* sodium gadolinium iron hydride NaGdFeH6 (F-43m): r2SCAN DOS effective mass md* of the conduction band 1.6 mₑ, effective density of states in the conduction band at 300 K 4.8e+19 per cm³, ΔE to next CB (same spin) 0.71 eV, separation between the spin-up and spin-down conduction band minima 0.07 eV, hole effective mass mh* 27 mₑ, effective hole mass for density of states calculations 45 mₑ
* Y-Ga compound Y5Ga3 (P63/mcm): r2SCAN calculated VBM–CBM gap 0.0 eV
* CuMo3O10·H2O (Pnma): r2SCAN shifted to the HSE06 gap direct absorption edge (α = 1 μm⁻¹) 3.56 eV, calculated absorption onset relative to the band gap 0.00 eV, direct absorption edge (α = 10 μm⁻¹) 3.95 eV, linear absorption coefficient (direct transitions, 589 nm) 0.00 per μm, ideal solar cell efficiency η (thickness L = 0.5 μm, direct absorption) 1.0 %
* KRhVS3 (P21/m): r2SCAN shifted to the HSE06 gap principal refractive index at 589 nm (axis nearly normal to the ab plane) 3.45, refractive index at 589 nm for light polarized along b 2.39, index of refraction at 9° to the a-axis for a wavelength of 589 nm 2.93
* C2H6KO10P2V2 (P-1): r2SCAN+U+rVV10 Bader partial charge averaged over K sites 0.90 e, Bader partial charge averaged over V sites 2.26 e, Bader partial charge averaged over H sites 0.26 e, Bader partial charge averaged over C sites -0.69 e, Bader partial charge averaged over P sites 3.68 e, Bader partial charge averaged over O sites -1.29 e
* scandium chromium oxide ScCr3O9 (Cc): r2SCAN+U shifted to the HSE06 gap refractive index in the long-wavelength limit 2.20, electronic contribution to the dielectric constant 4.85, n at 589 nm 2.64, optical birefringence (λ → ∞) 0.171, refractive-index anisotropy at 589 nm 0.587, direct absorption edge (α = 1 μm⁻¹) 2.29 eV
* Sc3Ir4Zn (P4/mmm), 193Ir Mössbauer spectrum: r2SCAN average isomer shift relative to Ir metal 0.52 mm/s
* silver niobium sulfide AgNbS3 (P-1): r2SCAN+rVV10 E_f -0.7 eV per atom
* C26H32N10NiS2 (P-1): r2SCAN+rVV10 shifted to the HSE06 gap index of refraction at 22° to the a-axis for a wavelength of 589 nm 1.64, principal index of refraction at λ = 589 nm with vibration direction 62° from c 1.72, refractive index at 589 nm in a direction 32° from the b axis 1.82
* Y-Mg-Rh compound YMgRh (P-62m): r2SCAN electric field gradient Vzz at Y 1.88 ×10²¹ V/m², EFG asymmetry parameter η at the Y site 0.81, electric field gradient Vzz at Mg -0.68 ×10²¹ V/m², EFG asymmetry parameter η at the Mg site 0.78, magnitude of the Mg quadrupole coupling constant 3.28 MHz, highest ν_NQR(Mg) 0.901 MHz
* Cu3Mo2O8(OH)2 (P-1): r2SCAN incompressibility 40 GPa
* strontium cadmium bromide Sr2CdBr6 (P-3): r2SCAN+rVV10 effective mass of electrons in the (001) plane 0.39 mₑ, me*[001] 0.61 mₑ
* strontium magnesium gold germanide SrMgAu2Ge2 (P-3m1): r2SCAN ε′(633 nm) -2.5, absorptive part ε2 of the complex permittivity for 633 nm light 14
* potassium arsenide KAs2 (C2/m): r2SCAN+rVV10 shear modulus of elasticity 14.2 GPa, Young's modulus (Y) 36.2 GPa, transverse contraction ratio 0.28, density 3.68 g/cm^3, bulk modulus B 25.5 GPa, universal anisotropy index (5G_V/GR + KV/KR − 6) 1.9
* Ag-Zn compound Ag5Zn (R32): r2SCAN ε′(633 nm) -22, absorptive part ε2 of the complex permittivity for 633 nm light 5.3
* BaLa8Ir4 (C2/m): r2SCAN (remark: metallic, and in good metals electrons carry most of the heat) bulk modulus divided by modulus of rigidity 3.08, longitudinal wave speed cL 2.54 km s⁻¹, transverse sound velocity 1.21 km s⁻¹, average elastic wave velocity vm 1.36 km s⁻¹, Debye temperature (ΘD) 122 K, minimal lattice thermal conductivity (k_min) 0.25 W m-1 K-1